DFT-r2SCAN gives Zr(SeO3)2 (P21/c, no. 14) a formation energy from the elements of -1.79 eV per atom. In experiments on Zr(SeO3)2 (phase not stated), the formation enthalpy is -1609.5 kJ/mol (298.15 K, HF solution calorimetry).
DFT-r2SCAN predicts that the indium vanadium oxide InV3O9 (C2/c, no. 15) has a formation energy from the elements of -2.38 eV per atom.
DFT-r2SCAN predicts that SrTi2O5 (Cmcm) has a formation energy from the elements of -3.34 eV per atom.
r2SCAN+U predicts that the vanadium oxide V6O13 (Cm, no. 8) has a formation energy from the elements of -2.41 eV per atom. Experimentally, V6O13 (C2/m) has a formation enthalpy of -1062 kcal/mol (298 K).
DFT-r2SCAN predicts that CaScO(BO3) (Pnma) has a formation energy from the elements of -3.36 eV per atom.
DFT-r2SCAN predicts that the calcium lanthanum oxide Ca3La4O9 (R3, no. 146) has a formation energy from the elements of -3.32 eV per atom.
r2SCAN+rVV10 gives the rubidium dysprosium copper selenide RbDy2CuSe4 (Cmcm, no. 63) a formation energy from the elements of -1.77 eV per atom.
DFT-r2SCAN predicts that AlSiO3 (P-31m) has a formation energy from the elements of -2.94 eV per atom.
DFT-r2SCAN predicts that the barium magnesium sulfide BaMg2S3 (Immm, no. 71) has a formation energy from the elements of -1.90 eV per atom.
DFT-r2SCAN gives HgIn2S4 thiospinel a formation energy from the elements of -0.64 eV per atom.
r2SCAN+rVV10 gives Ba2Ag2AsP (P-6m2) a formation energy from the elements of -0.92 eV per atom.
r2SCAN+U gives the barium titanium niobium oxide Ba3TiNb2O9 (P-3m1, no. 164) a formation energy from the elements of -3.28 eV per atom.
DFT-r2SCAN predicts that the silver bismuth molybdenum oxide AgBiMo2O8 (I-4, no. 82) has a formation energy from the elements of -1.76 eV per atom.
DFT-r2SCAN predicts that the magnesium indium fluoride MgIn2F8 (C2/m, no. 12) has a formation energy from the elements of -3.06 eV per atom.
DFT-r2SCAN gives Ba2NdRuO6 (C2/m) a formation energy from the elements of -2.65 eV per atom.
r2SCAN+U predicts that SrMoSiO5 (C2/c, no. 15) has a formation energy from the elements of -2.87 eV per atom.
r2SCAN+U predicts that the strontium iron aluminum oxide Sr2FeAlO6 (P4/mmm, no. 123) has a formation energy from the elements of -2.60 eV per atom.
DFT-r2SCAN gives the strontium magnesium gallium nitride SrMg2Ga2N4 (Cm, no. 8) a formation energy from the elements of -0.83 eV per atom.
r2SCAN+U gives FePtSbO6 (P-31c, no. 163) a formation energy from the elements of -1.31 eV per atom.
r2SCAN+rVV10 gives the strontium indium aluminum telluride SrInAlTe4 (P4/nbm, no. 125) a formation energy from the elements of -0.95 eV per atom.
DFT-r2SCAN predicts that LaAsP4 (P21/m, no. 11) has a formation energy from the elements of -0.67 eV per atom.
DFT-r2SCAN gives the rubidium thallium oxide RbTlO2 (R-3m, no. 166) a formation energy from the elements of -1.12 eV per atom.
DFT-r2SCAN gives Bi2Cu2O2SeS (P4mm, no. 99) a formation energy from the elements of -0.74 eV per atom.
r2SCAN+U gives FeTe6O13 (P-1, no. 2) a formation energy from the elements of -1.21 eV per atom.